Ge2Mo2W (P4/mbm) by DFT-PBEsol => formation enthalpy 0.11 eV per atom
Au5Bi2CoIn2 (P3m1) by WC (remark: doubtful: it includes the strain energy of another functional's geometry) => formation enthalpy 0.04 eV per atom
S2Se4Sn3 (P-3m1), 33% unlike-species pairs, P-3m1 ordering by DFT (LDA) (remark: doubtful: it includes the strain energy of another functional's geometry) => formation enthalpy -0.38 eV per atom
Dy3GeLi3Si2 (P-62m) by DFT-PBEsol => formation enthalpy -0.63 eV per atom
P4SbSc5 (R-3m) by vdW-DF2 (remark: doubtful: it includes the strain energy of another functional's geometry) => formation enthalpy -1.38 eV per atom
Ir6NbTa (P-6m2) by TPSS (remark: doubtful: it includes the strain energy of another functional's geometry) => formation enthalpy -0.64 eV per atom
Ag2Pt3Ti (Cmmm) by DFT (LDA) => formation enthalpy -0.43 eV per atom
AgAu2In2Pd (R3m) by r2SCAN+rVV10 (remark: doubtful: it includes the strain energy of another functional's geometry) => formation enthalpy -0.14 eV per atom